MgCd3Zn2O6 (Cm), +0.8% biaxial strain in the (001) plane | DFT-PBE | distance from Zn to its farthest first-shell neighbor 2.045 Å | ε_zz (z normal to the (001) plane) -1.102 %
MgHgZnTe3 (Imm2, #44), -1% [010] uniaxial strain | DFT-PBEsol | distance from Zn to its farthest first-shell neighbor 2.652 Å | mean lateral strain ε_lat 0.329 %
Au7Zn (P2/m, #10), +0.75% [010] uniaxial strain | DFT-PBEsol | distance from Zn to its farthest first-shell neighbor 2.942 Å | mean lateral strain ε_lat -0.296 %
ZnSiO3 (Imm2, #44), +1.2% [100] uniaxial strain | DFT-PBEsol | distance from Zn to its farthest first-shell neighbor 2.024 Å | mean lateral strain ε_lat -0.260 %
LaZn2 (Imma, #74), at p = 6 GPa | DFT-r2SCAN | distance from Zn to its farthest first-shell neighbor 2.617 Å | relative volume change -10.39 %
ordered Mg0.25Zn0.75O (Cm, #8), at p = 7.5 GPa | DFT-PBEsol | distance from Zn to its farthest first-shell neighbor 1.962 Å | relative volume change -4.745 %
Ni5AuZn6 (Pmmm, #47), +0.5% [100] uniaxial strain | DFT-PBEsol | distance from Zn to its farthest first-shell neighbor 2.874 Å | mean lateral strain ε_lat -0.193 %
orthorhombic ZnSiN2 (Pna21) | DFT-PBEsol | distance from Zn to its farthest first-shell neighbor 2.046 Å